{"formula": "Ni(Me-amd) adsorbed on Ni/Si-terminated NiSi(111)", "case": "Me-amd: N,N'-dimethylacetamidinate", "xc": "rev-vdW-DF2", "shortest interfacial Ni–Si bond, adsorbate Ni to surface Si [Å]": 2.21, "shortest nickel-nickel bond from adsorbate to surface [Å]": 2.49, "shortest interfacial N–Si bond, adsorbate N to surface Si [Å]": 1.84, "longest C-N bond length in the adsorbate [Å]": 1.46, "internal C-C bond length of the adsorbate [Å]": 1.50, "length of the Ni–N bond in the adsorbed state [Å]": 1.90}
{"formula": "Ni(CH2CHCH2)(CH2CHCH) adsorbed on Si-terminated NiSi2(111)", "xc": "rev-vdW-DF2", "shortest interfacial Ni–Si bond, adsorbate Ni to surface Si [Å]": 2.26, "shortest nickel-nickel bond from adsorbate to surface [Å]": 2.58, "shortest interfacial C–Si bond, adsorbate C to surface Si [Å]": 1.87, "longest Ni-C bond length in the adsorbate [Å]": 2.21, "longest C–C bond in the adsorbed species [Å]": 1.52}